DFT results

LDA run on TlGaSTe in P3m1 (remark: doubtful: it includes the strain energy of another functional's geometry) finished: enthalpy of formation = -0.24 eV per atom
PBEsol run on Mn2SnSe4 in I-42m, on the lattice of Mn2GeSe4 finished: VRH shear modulus G = 15.00 GPa, VRH-averaged elastic modulus E = 39.57 GPa, largest atomic spin magnetic moment = 3.838 Bohr magnetons, VRH Poisson's ratio = 0.319, longitudinal acoustic velocity (polycrystalline average) = 3.228 km/s
PBEsol run on Cd4BeSTe4 in R3m finished: enthalpy of formation = -0.36 eV per atom
PBEsol run on FeCl2, 2D slab, on the lattice of CuCl2 finished: ⟨dNN⟩ = 2.402 Å, thickness between the outermost atoms = 2.682 Å, average distance from the Fe site to its 4 nearest neighbors = 2.402 Å